bare Ni(111), ordered monolayer of the alkyne C20H38 (R-C≡CH → RCC* + ½ H2, R = octadecyl), 3.85 molecules per nm², 1 per cell / BEEF-vdW on rev-vdW-DF2 geometries (remark: not checked against measurements; uncertain by about 0.2 μB) / change in the ferromagnetic slab's spin magnetic moment on monolayer formation -1.2 μB per molecule
bare Co(0001), ordered monolayer of the carboxylic acid C12H24O3 (R-COOH → RCOO* + ½ H2, R = 11-hydroxyundecyl), 3.81 molecules per nm², 1 per cell / optB88-vdW on rev-vdW-DF2 geometries (remark: not checked against measurements; uncertain by about 0.2 μB) / change in the ferromagnetic slab's spin magnetic moment on monolayer formation -0.1 μB per molecule